| compound | system | functional | remark | d_min(Si–N) [Å] | longest Si-N bond distance [Å] | Si–C bond length to the adsorbate [Å] |
|---|---|---|---|---|---|---|
| bare β-Si3N4(0001) | surface Si atom (bonded to 3 N, and to C of the adsorbate; 0.2 Å below the adsorbate-free surface's top heavy atom) beside reacted HfCp(NMe2)3 (split into C11H22HfN3 (on N and Si) and H (on N)), coverage 0.67 per nm² | r2SCAN+rVV10 | the surface is metastable, as it has a lower form; other products may be lower | 1.64 | 1.83 | 1.88 |